gaseous SiF3(OAc)⁻, doublet, anion of: (acetato)trifluorosilane
functional: ωB97X-D3(BJ)
smallest ∠(F–Si–O): 92 deg
widest F–Si–O angle: 167 deg
O–Si–O angle: 75 deg